First-principles data

Formula; Case; Method; Remark; Adiabatic ionization energy [eV]
gaseous BMe(NMe2)2; name: bis(dimethylamino)(methyl)borane; CCSD(T)//ωB97X-D3(BJ); not checked against measurements; 7.59